Simulation summary

Q: What does RPBE on r2SCAN geometries give for an In$_{\mathrm{Sc}}$ center in ScAl [Pm-3m, cubic] (rich limits set by the pure elements or spontaneous vacancies, ignoring other compounds) (remark: not checked against measurements)?
A: The solution energy of In under Sc-rich conditions, relative to bulk In is 1.30 eV and the solution energy of In under Al-rich conditions, relative to bulk In is 0.44 eV.

Q: What does HSE06 (relaxed in HSE06) give for N_O in amorphous Ga-Zn oxide (Ga:Zn = 2:1) (at an O site originally bonded to Ga at 1.83 Å, Ga at 1.84 Å, Zn at 2.02 Å) (remark: a learned potential made the glass; not checked against measurements, and a related check on crystals missed; one site in one model)?
A: The correlation energy U including structural relaxation is 1.20 eV.

Q: What does r2SCAN meta-GGA give for cleavage fracture on (010) planes in IrSi [Pnma, orthorhombic] (MnP-type structure, axes b < a < c, cut between atomic planes 1.63 Å apart, with Ir and Si outermost on both sides) (remark: r2SCAN probably overstates the clean faces' magnetism)?
A: The cohesive stress at a rigid separation of 0.15 Å is 12.9 GPa, the cohesive stress at a rigid separation of 0.3 Å is 21.5 GPa, the cohesive stress at a rigid separation of 0.45 Å is 26.8 GPa, the cohesive stress at a rigid separation of 0.6 Å is 29.4 GPa, the cohesive stress at a rigid separation of 0.7 Å is 29.9 GPa and the cohesive stress at a rigid separation of 0.8 Å is 29.5 GPa.

Q: What does harmonic transition-state theory on optB88-vdW//rev-vdW-DF2 give for RhCl(CO)$_2$* + O* → RhCl(CO)* + CO$_2$* on Rh(111) predosed to 9.9 O per nm² (1.01 nm² cell) (remark: the same calculation in rev-vdW-DF2 missed its lab check on clean surfaces' barriers; the layer rearranges into a higher form than its reference, and a lower one may exist; the search may have missed a lower arrangement of the layer; the barrier may be too low, as DFT didn't follow the whole path; DFT didn't follow the whole path; may be too fast, as any rise to the separated fragments isn't counted)?
A: The log10 of the forward rate coefficient in s⁻¹ per surface site at 200 °C, for unit coverages of the reactants is -0.8, the log10 of the forward rate coefficient in s⁻¹ per surface site at 300 °C, for unit coverages of the reactants is 1.6 and the log10 of the forward rate coefficient in s⁻¹ per surface site at 400 °C, for unit coverages of the reactants is 3.3.

Q: What does DD-r2SCAN give for a nearest-neighbor V$_{\mathrm{O}}$–In$_{\mathrm{Hf}}$ pair in monoclinic HfO$_2$ (in its lowest form at each charge) (remark: not checked against measurements)?
A: The relaxation volume at charge +1, Fermi level at the top of the valence band is 1.2 Å3, the V$_{rel}$ (q = +1, E$_F$ = CBM) is 2.5 Å3, the slope of defect formation energy vs. (001) biaxial tensile strain, charge state +1, Fermi level at VBM is 3 meV/% and the dE_f/dε (uniaxial stress ∥ [100], tensile ε > 0, q = +1, E$_F$ = E$_{VBM}$) is 11 meV/%.

Q: What does B3LYP-D4/C-PCM give for the third transition state (TS3) in the mechanism by which H$_3$PO$_4$ breaks the Ga–As bond of Ga(OH)$_2$(H$_2$O)-AsH$_2$ (a cluster representing GaAs) in water (4 further explicit waters, etchant at 1 mol/L, a path on which the metal first binds the new group; at this point: Ga-As breaks)?
A: The absolute value of the imaginary frequency is 52 cm-1.

Q: What does harmonic transition-state theory on optB88-vdW//rev-vdW-DF2 give for the reaction Al(CH3CH(CH2)CH3)(EtCp)* → Al(CH3CH(CH2)CH3)* + (EtCp)* on Al-terminated Ni2Al3(10-11) (remark: the same calculation in rev-vdW-DF2 missed its lab check on barriers; no saddle, as the path falls straight to the products)?
A: The log10 of the reverse rate coefficient in s⁻¹ per surface site at 300 °C, for unit coverages of the reacting species is 4.0.

Q: What does r2SCAN+rVV10 give for MgCp2 adsorbed on hydroxylated α-Al2O3(0001), with 15.3 bridging OH per nm² (coverage 0.73 per nm², intact) (remark: partly dissociated, with a bond stretched by over 18%)?
A: The ΔE$_{vac}$ on adsorption is 2.06 eV.

Task: estimate the optB86b-vdW result for a 5-layer stack of BN in Ab Bc Ab Bc Ab stacking (sites lettered from the bottom, anions in capitals) (remark: not checked against measurements; this method probably binds layers somewhat too strongly).
Answer: E$_b$ per interface 25.54 meV/Å^2

Task: estimate the r2SCAN ΔSCF on r2SCAN+rVV10 geometries result for a surface Ru atom (bonded to 2 H and 9 Ru, and to Hf of the adsorbate; level with the adsorbate-free surface's top heavy atom; one of 2 alike) beside reacted Hf(OEt)4 (turned into C8H21HfO4 (with H from the slab, on Ru)) on Ru(0001) with 1 ML of H in fcc sites (coverage 0.63 per nm²) (remark: its lab check passed, but had no case like this; other products may be lower).
Answer: binding energy of the Ru 3d5/2 photoemission line (zero at the Fermi level, calibrated using one measured line) 279.68 eV, Ru 3d5/2 core-level shift with respect to the substrate line -0.31 eV, initial-state term of ΔE$_B$(Ru 3d5/2) relative to the substrate line -0.31 eV and Ru 3d5/2 final-state shift vs. the substrate line 0.00 eV

Q: What does RPBE on r2SCAN+rVV10 geometries give for a Pca2_1 Hf$_{0.5}$Zr$_{0.5}$O$_2$(001) ferroelectric capacitor with RuAl(110) top and bottom electrodes in short circuit (8 cation planes thick, ordered alloy, CsCl-type RuAl strained to fit the film, abrupt single-domain model, polarization counted from cubic fluorite, with 1/2 O removed for each outermost cation at its top interface, polarized away from the top interface) (remark: not checked against measurements)?
A: The ΔΦ$_{Bn}$ (top interface, vs. stoichiometric interface) is -0.21 eV.

Q: What does RPBE on r2SCAN geometries give for Hf diffusion via vacancies in W [Pm-3n, cubic] (on W's site, paired with a vacancy of W) (remark: the same calculation in r2SCAN missed its lab check on differences between solutes)?
A: The E$_a$ for diffusion, equilibrium c$_v$ is 6.43 eV and the extrinsic diffusion activation energy (fixed vacancy concentration) is 2.96 eV.

Task: estimate the rev-vdW-DF2 with HSE06 band edges result for Cu on Ge's site in Ge4SeS3 [P-1] (an ordered alloy, on the 2i site with 2 S + 1 Se neighbours at a mean 2.48 Å, with the pure elements as reservoirs) (remark: not checked against measurements).
Answer: defect formation energy E^f for a mid-gap Fermi level 0.42 eV and lowest-formation-energy charge state at midgap -1 e

Task: estimate the r2SCAN-D4/SMD//B3LYP-D4 with no outer waters result for the aqueous conversion of [Co(C2O4)(OH)(H2O)3] (octahedral, singlet, ligand bound by 2 carboxyl O) to [Co(C2O4)(OH)(H2O)3] (octahedral, quintet, ligand bound by 2 carboxyl O) (ligand, in any protonation state: oxalate) (remark: not checked against measurements).
Answer: standard Gibbs energy difference (products − reactants) at 25 °C 24.6 kJ/mol

Q: What does r2SCAN meta-GGA give for Ga on Ge's site next to Sb on Ge's site in rutile GeO2 [P42/mnm] (charge 0) (remark: such values missed their lab check)?
A: The initial-state shift in Ge 2p core-electron binding energy (ΔCEBE) from its perfect-crystal value, for a single atom 4.3 Å from the defect center is -0.26 eV and the initial-state shift in Ge 2p core-electron binding energy (ΔCEBE) from its perfect-crystal value, for a single atom 4.4 Å from the defect center is 0.18 eV.

Task: estimate the HSE06-D3(BJ)//r2SCAN+rVV10 result for the reaction Ta-O-H* + ZnEt2 → Ta-O-ZnEt* + C2H6 (next cycle's ligand exchange; following O-H* + TaCl5 → O-TaCl4* + HCl and then O-TaCl4* + H2O → O-TaCl3(OH)* + HCl and then O-TaCl3(OH)* + H2O → O-TaCl2(OH)2* + HCl and then O-TaCl2(OH)2* + H2O → O-TaCl(OH)3* + HCl and then O-TaCl(OH)3* + H2O → O-Ta(OH)4* + HCl; the grafted Ta is bonded to one O and one OH of the surface) on (101) surface of α-cristobalite SiO$_2$ with 4.9 Q³ silanols per nm² (1.63 nm² cell) (remark: not checked against measurements).
Answer: adsorption energy E$_{ads}$ of the reactant (negative = exothermic) -0.76 eV, ΔE from infinitely separated reactants to infinitely separated products -1.67 eV, reaction energy from isolated reactants to adsorbed products (before desorption) -1.80 eV and E$_{des}$ of the gas-phase product 0.13 eV

Task: estimate the r2SCAN ΔSCF on r2SCAN+rVV10 geometries result for a Cl atom (bonded to Al, and to Ga of the surface) of intact adsorbed AlMe2Cl on clean GaAs(110) (coverage 0.74 per nm²) (remark: not checked against measurements).
Answer: Cl 2p3/2 core-electron binding-energy shift relative to molecular dimethylaluminium chloride in the gas phase, Cl bound to Al -1.32 eV, initial-state part of the Cl 2p3/2 shift (relative to Cl bonded to Al in gaseous AlMe2Cl) 0.91 eV and final-state (screening) part of the Cl 2p3/2 shift (relative to Cl bonded to Al in gaseous AlMe2Cl) -2.23 eV

Q: What does B3LYP-D4/C-PCM with no outer waters give for Co(NO$_3$)$_2$(H$_2$O)$_4$⁺ (aq) (octahedral, singlet, ligand bound by 2 O; ligand, in any protonation state: nitrate)?
A: The minimum bond distance r(Co–O_lig) is 1.905 Å, the longest cobalt–oxygen bond length to the ligand is 1.913 Å, the shortest Co–O$_w$ bond distance is 1.908 Å and the longest Co–O(H2O) bond is 1.931 Å.

Q: What does DD-r2SCAN + one-dimensional multiphonon theory with HSE06 coupling give for a B$_{\mathrm{Be}}$ center in wurtzite BeO [P6$_3$mc, hexagonal] (net spin 0 μB at charge -3 and 1 μB at charge -4, in a metastable form at charge -3) (remark: the same atoms are lower as another defect; an unsure charge correction; the repulsion is overstated; such values missed their lab check badly, and real capture can be far faster)?
A: The direct MPE electron capture cross section at room temperature (initial charge -3) is 1.7e-23 cm².

Task: estimate the LAK on r2SCAN geometries result for an In atom (neighbours O at 2.07, 2.10, 2.27, 2.39 and 2.44 Å; nearest metal Zn at 3.14 Å; 2.1 Å from the defect) with the most spin in its sphere at an O vacancy with one H 2.1 Å away (charge 0; as H on metal; the missing O was bonded to 2 In and 1 Zn; the metals nearest to the vacant site are In at 2.1 Å, In at 2.1 Å, Zn at 2.4 Å, Zn at 3.6 Å and Zn at 3.6 Å) in a-InGaZnO$_4$ at a low density of 5.53 g/cm³ (remark: not checked against measurements; a learned potential made the glass; the structure isn't a minimum in HSE06; it may ionize in a larger cell; the isotropic part lacks core polarization; this form is never the stable one in HSE06).
Answer: ¹¹⁵In isotropic hyperfine coupling constant 3197 MHz, smallest-magnitude principal value of the ¹¹⁵In hyperfine tensor 3130 MHz, ¹¹⁵In HFCC (intermediate-magnitude principal component) 3134 MHz and ¹¹⁵In hyperfine coupling tensor principal component (largest in magnitude) 3327 MHz

Q: What does transition-state theory on HSE06-D3(BJ)//r2SCAN+rVV10 with a ωB97M-V cluster correction give for the reaction N-Ta(NH2)2(NMe2)2* + NH3 → N-Ta(NH2)3(NMe2)* + HNMe2 (co-reactant's ligand exchange; following N-H* + Ta(NMe2)5 → N-Ta(NMe2)4* + HNMe2 and then N-Ta(NMe2)4* + NH3 → N-Ta(NH2)(NMe2)3* + HNMe2 and then N-Ta(NH2)(NMe2)3* + NH3 → N-Ta(NH2)2(NMe2)2* + HNMe2; the grafted Ta is bonded to one NH of the surface) on β-Si3N4(0001) with 6.0 NH2 and 6.0 NH per nm² (1.50 nm² cell) (remark: r2SCAN+rVV10 missed its lab check on barriers)?
A: The base-10 logarithm of the forward reaction rate constant (s⁻¹) from the adsorbed complex at 300 °C is 4.4 and the base-10 logarithm of the forward reaction rate constant (s⁻¹) from the adsorbed complex at 400 °C is 5.4.

Q: What does optB88-vdW//rev-vdW-DF2 give for the reaction SiH2I2* → SiHI2* + H* on Si-terminated PtSi(011) (axes b < a < c) precovered with 3.8 CH2CHCH2 per nm² (1.58 nm² cell) (remark: not checked against measurements)?
A: The reaction energy with each species adsorbed separately is -0.80 eV.

Task: estimate the LC-ωPBE-D3(BJ)/SMD//B3LYP-D4 result for Si–Si bond rupture in aqueous medium with F⁻ as the etching species (silicon represented by the cluster SiH$_2$(SiH$_3$)–SiH$_3$) (2 further explicit waters, etchant at 1 mol/L, associative path) (remark: this method missed its lab check; no saddle was found, so a constrained structure stands in for it).
Answer: free energy of the second transition state (Si–Si bond breaking) with respect to the isolated reactants at 25 °C 106.6 kJ/mol

Task: estimate the rev-vdW-DF2 result for the reaction SiF2N(CH3)2* → N(CH3)2* + SiF2* on Si/Ti-terminated C54-TiSi2(131) (axes a < b < c).
Answer: N–Si distance in the transition state, breaking bond 2.58 Å, abs(ν$_{imag}$) at the TS, rigid slab 86 cm-1, transition-state net Bader charge of the adsorbate -0.72 e and zero-point vibrational energy correction to the forward reaction barrier -0.05 eV